Calculated properties

optB88-vdW run on IrTi3Hf4Si8 (No. 6) (remark: doubtful: it includes the strain energy of another functional's geometry) finished: E_f = -0.61 eV per atom
DFT-LDA run on Sn3CdO4 (No. 38), ultrathin sheet, 1L finished: E_f = -1.12 eV per atom
GGA-PBEsol run on TiSiC2 (No. 156) finished: E_f = -0.11 eV per atom
rev-vdW-DF2 run on Sn2Ge2Se2STe (No. 6) finished: E_f = -0.31 eV per atom
GGA-PBE run on GeSc2Te4 (No. 119) (remark: doubtful: it includes the strain energy of another functional's geometry) finished: E_f = -0.79 eV per atom
GGA-PBEsol run on PtNiHf2Ge2 (No. 115) finished: E_f = -0.87 eV per atom
SCAN run on rutile GeO2 (No. 136) (remark: doubtful: it includes the strain energy of another functional's geometry) finished: E_f = -1.86 eV per atom [lab value: formation enthalpy -138.7 kcal/mol (tetragonal, 298 K)]
GGA-PBE run on MoNbW2Ge2Si6 (No. 6) (remark: doubtful: it includes the strain energy of another functional's geometry) finished: E_f = -0.30 eV per atom